{"formula": "BaICl", "sg": "P-62m", "case": "temperature: 300", "xc": "Boltzmann equation in PET-MAD, on a structure that the potential relaxed and DFT didn't", "share of the lattice thermal conductivity that is tunnelling between modes at 300 K by the Boltzmann equation in a learned potential [%]": 14, "share of the heat-carrying phonons' scattering that is by four-phonon collisions at 300 K by the Boltzmann equation in a learned potential [%]": 11, "free path beyond which half of the heat is carried at 300 K by the Boltzmann equation in a learned potential [nm]": 9.1}
{"formula": "OsCaNa2O6", "sg": "P21/c, #14", "case": "temperature: 300", "xc": "Boltzmann equation in PET-MAD, on a structure that the potential relaxed and DFT didn't", "share of the lattice thermal conductivity that is tunnelling between modes at 300 K by the Boltzmann equation in a learned potential [%]": 26, "share of the heat-carrying phonons' scattering that is by four-phonon collisions at 300 K by the Boltzmann equation in a learned potential [%]": 14, "free path beyond which half of the heat is carried at 300 K by the Boltzmann equation in a learned potential [nm]": 10.8}
{"formula": "Sc2HgS4", "sg": "Fd-3m, #227", "case": "temperature: 300, grain: 50", "xc": "Boltzmann equation in PET-MAD, on a structure that the potential relaxed and DFT didn't", "share of the lattice thermal conductivity that is tunnelling between modes at 300 K by the Boltzmann equation in a learned potential [%]": 12, "share of the heat-carrying phonons' scattering that is by four-phonon collisions at 300 K by the Boltzmann equation in a learned potential [%]": 9, "free path beyond which half of the heat is carried at 300 K by the Boltzmann equation in a learned potential [nm]": 6.8, "mean lattice thermal conductivity in grains of 50 nm at 300 K by the Boltzmann equation in a learned potential [W/(m K)]": 1.71}
{"formula": "ZrCsBO4", "sg": "P-62m, #189", "case": "temperature: 300", "xc": "Boltzmann equation in PET-MAD, on a structure that the potential relaxed and DFT didn't", "share of the lattice thermal conductivity that is tunnelling between modes at 300 K by the Boltzmann equation in a learned potential [%]": 11, "share of the heat-carrying phonons' scattering that is by four-phonon collisions at 300 K by the Boltzmann equation in a learned potential [%]": 7, "free path beyond which half of the heat is carried at 300 K by the Boltzmann equation in a learned potential [nm]": 8.7}
{"formula": "K5Sb3", "sg": "Cmcm, #63", "case": "temperature: 300", "xc": "Boltzmann equation in PET-MAD, on a structure that the potential relaxed and DFT didn't", "share of the lattice thermal conductivity that is tunnelling between modes at 300 K by the Boltzmann equation in a learned potential [%]": 17, "share of the heat-carrying phonons' scattering that is by four-phonon collisions at 300 K by the Boltzmann equation in a learned potential [%]": 10, "free path beyond which half of the heat is carried at 300 K by the Boltzmann equation in a learned potential [nm]": 9.6}
{"formula": "chalcopyrite copper indium telluride", "case": "temperature: 300", "xc": "Boltzmann equation in PET-MAD, on a structure that the potential relaxed and DFT didn't", "share of the lattice thermal conductivity that is tunnelling between modes at 300 K by the Boltzmann equation in a learned potential [%]": 2, "share of the heat-carrying phonons' scattering that is by four-phonon collisions at 300 K by the Boltzmann equation in a learned potential [%]": 18, "free path beyond which half of the heat is carried at 300 K by the Boltzmann equation in a learned potential [nm]": 147.7}
{"formula": "CdMgC2O6", "sg": "P-1, #2", "case": "temperature: 300", "xc": "Boltzmann equation in PET-MAD, on a structure that the potential relaxed and DFT didn't", "share of the lattice thermal conductivity that is tunnelling between modes at 300 K by the Boltzmann equation in a learned potential [%]": 17, "share of the heat-carrying phonons' scattering that is by four-phonon collisions at 300 K by the Boltzmann equation in a learned potential [%]": 9, "free path beyond which half of the heat is carried at 300 K by the Boltzmann equation in a learned potential [nm]": 14.9}
{"formula": "LiNbO3-type zinc metatitanate", "case": "temperature: 300", "xc": "Boltzmann equation in PET-MAD, on a structure that the potential relaxed and DFT didn't", "share of the lattice thermal conductivity that is tunnelling between modes at 300 K by the Boltzmann equation in a learned potential [%]": 12, "share of the heat-carrying phonons' scattering that is by four-phonon collisions at 300 K by the Boltzmann equation in a learned potential [%]": 11, "free path beyond which half of the heat is carried at 300 K by the Boltzmann equation in a learned potential [nm]": 26.4}